Computed values

Formula & Functional & Remark & Total dielectric constant (electronic + ionic) \\
\hline
amorphous 90.1HfO2·6Ta2O5·3.8Y2O3 & DFT-r2SCAN & a learned potential made the glass & 18.3 \\
amorphous 87ZnO·13Ga2O3 & DFT-r2SCAN & a learned potential made the glass & 11.6 \\